First-principles data

crystal; space group; system; method; remark; result
MgTiN2; R-3m; (11-20) surface, 10.5 Å film; HISS; -; ionization potential 4.91 eV
Nb3VIr4; I4/mmm; -; DFT (PBEsol); -; volume 15.0 Å³ per atom
ScSb3Se3Te3; Cm; Pb dopant on a Sb site (Pb_Sb) (site 2 of 3), substitution level 1/9; rVV10; doubtful; "net spin moment of the cell 0.318 μB; largest spin moment on one atom 0.030 μB"
CsHg2TlTe3Se; P1; -; DFT (PBEsol); -; energy of formation -0.32 eV per atom
LaY5Al4(101) surface; P4/mmm; slab thickness = 10.5 Å; r2SCAN meta-GGA; -; surface energy 1.26 J/m²
TiBi2; Fddd; -; DFT-LDA; -; density of states within about 0.4 eV of the Fermi level 0.557 states/eV per atom
ordered Ga0.5Al0.5Bi(11-20) surface; R3m; slab thickness = 4.5 Å; HSE06 hybrid DFT; -; ionization potential 4.87 eV
Li3CuCl4(11-20) surface; R3m; slab thickness = 5.7 Å; HLE16; -; calculated band gap 4.42 eV
NbRhCo4; F-43m; neutral N interstitial (N_i), calculated in a cell of 24 atoms; HSE06 hybrid DFT; -; "density of states within about 0.4 eV of the Fermi level 0.313 states/eV per atom; spin polarisation near the Fermi level -20.77 %; net spin moment of the cell 30.55 μB; largest spin moment on one atom 2.167 μB"
ordered Cd0.25Hg0.75Se0.25Te0.75; Amm2; neutral Se vacancy (V_Se), 32-atom cell, chemical potentials of the pure elements; HSE06 hybrid DFT; doubtful: it includes the strain energy of another functional's geometry; defect formation energy 2.25 eV
La2NiTiO6(11-20) surface; R-3; slab thickness = 5.6 Å; HISS; not the ground state; calculated band gap 4.79 eV
InAsS3; -; neutral S vacancy (V_S) (next to 1 As and 2 In) in a sheet, 20-atom cell, chemical potentials of the pure elements; PBEsol+D3(BJ); doubtful: it includes the strain energy of another functional's geometry; defect formation energy 2.14 eV
KNaWO2F4; P4/nmm; -; r2SCAN meta-GGA; -; "calculated widest gap near the Fermi level 2.713 eV; calculated gap between filled and empty levels 2.713 eV"
SiC; P3m1; Rh dopant on a Si site (Rh_Si) (site 5 of 5), substitution level 1/20; r2SCAN meta-GGA; doubtful: the moment doesn't fit the electron count, so bands are partly filled on this k-mesh; "net spin moment of the cell 0.501 μB; largest spin moment on one atom 0.227 μB"
SrBiSe2F; P4/nmm; atomically thin sheet, 1 layer thick; vdW-DF-C09; -; calculated smallest direct gap 0.763 eV
SmMoO4; I41/amd; -; DFT (PBEsol); -; "density of states within about 0.4 eV of the Fermi level 1.475 states/eV per atom; spin polarisation near the Fermi level 89.26 %; largest spin moment on one atom 5.377 μB"
Ru2IrNiAl4; Pmm2; -; mBEEF; -; volume 12.7 Å³ per atom
Cu3Au-type Mn3Sb(111) surface; -; slab thickness = 8.7 Å; DFT (PBEsol); -; net moment 1.65 μB per atom
PdCu2In; P4/mmm; neutral In vacancy (V_In), calculated in a cell of 32 atoms; mTASK; -; density of states within about 0.4 eV of the Fermi level 0.298 states/eV per atom
Hf2Ti7MnNb2N12; Imma; distant dopant pair; r²SCAN+rVV10; doubtful: it includes the strain energy of another functional's geometry; interaction energy of the pair (negative for attraction) 0.012 eV
Ti4MnFe2Pd; P4/mmm; -; BEEF-vdW; doubtful: it includes the strain energy of another functional's geometry; energy of mixing from Ti4Mn3Pd and Ti4Fe3Pd in the P4/mmm structure -26.64 meV/atom
SrCu2In5; C2/m; -; DFT-LDA; -; volume 21.7 Å³ per atom
FeCoPtNi(11-20) surface; R3m; slab thickness = 3.9 Å; HSE06 hybrid DFT; doubtful: the k-mesh, or the interpolation on it, may be too coarse; work function 4.48 eV
Mg2ZrAg2Ga2; C2/m; -; DFT (PBEsol); doubtful; refractive index at 589 nm 3.776
ordered Hg0.25Zn0.75S; Pmn21; Bi dopant on a S site (Bi_S) (site 2 of 3), substitution level 1/16; DFT-LDA; -; "net spin moment of the cell 0.919 μB; largest spin moment on one atom 0.364 μB"
ScCuSe2; P2/m; -; PET-OMAD-S (machine-learned potential); -; energy of formation -1.13 eV per atom
TiNbSb; I4mm; (100) surface, 8.8 Å film; PET-MAD-S 1.6 (machine-learned potential); -; surface energy 1.86 J/m²
CaP3; C2/m; (100) surface, 7.9 Å film; DFT (PBEsol); -; density of states within about 0.2 eV of the Fermi level 0.192 states/eV per atom
MgNiSi; P4/nmm; Au dopant on a Ni site (Au_Ni), substitution level 1/8; r2SCAN meta-GGA; -; "lattice constant a 3.906 Å; lattice constant c 6.021 Å; mean distance from the doped site to its 4 nearest neighbours 2.496 Å; change in volume per atom 2.901 %"
VHf2SeS5; Cm; -; r²SCAN+rVV10; -; net moment 0.11 μB per atom
PbSn3Te4; Cmmm; neutral Te-on-Sn antisite (site 1 of 2), 32-atom cell, from the pure elements; SOGGA; doubtful: it includes the strain energy of another functional's geometry; defect formation energy 1.54 eV
antiperovskite Ba3SnO; -; Br dopant on an O site (Br_O), substitution level 1/8; HSE06 hybrid DFT; -; "net spin moment of the cell 3 μB; largest spin moment on one atom 0.167 μB"